Simulation summary

MoBr3 surface species on a Mo5Si3(110) slab with silicon termination; rev-vdW-DF2; shortest bond from adsorbate Mo to surface Si 2.44 Å; shortest bond from adsorbate Mo to surface Mo 2.95 Å; shortest bond from adsorbate Br to surface Mo 2.61 Å; longest Mo-Br bond length within the adsorbate 2.86 Å
MoOCl4 on Si-terminated Mo3Si(110) with 14.8 H atoms per nm² preadsorbed, periodic surface cell of 1.35 square nanometres; rev-vdW-DF2 (remark: the layer rearranges into a higher form than its reference, and a lower one may exist; it may split as it lands); shortest bond from adsorbate Mo to surface Si 2.50 Å; shortest bond from adsorbate Mo to surface Mo 2.53 Å; shortest bond from adsorbate Cl to surface Mo 2.52 Å; shortest bond from adsorbate Cl to surface Si 2.19 Å; shortest bond from adsorbate O to surface Si 1.67 Å; shortest bond from adsorbate O to surface Mo 2.17 Å